Calculated properties

DFT-r2SCAN run on rhombohedral Pd₃S₈ (R3̄), N atom occupying a S lattice site (4-fold site), substitution level 1/24 finished: density of states within about 0.4 eV of the Fermi level = 0.405 states/eV per atom
DFT-r2SCAN run on Ni3AuSn2Sb (P1) finished: density of states within about 0.4 eV of the Fermi level = 0.465 states/eV per atom
vdW-DF2 run on tetragonal Cu₈CaAs₄ (I4/m) finished: density of states within about 0.4 eV of the Fermi level = 0.307 states/eV per atom
MS0 run on Mg4LaY (F-43m), Ca substituting for Y, 1 in 8 finished: density of states within about 0.4 eV of the Fermi level = 0.911 states/eV per atom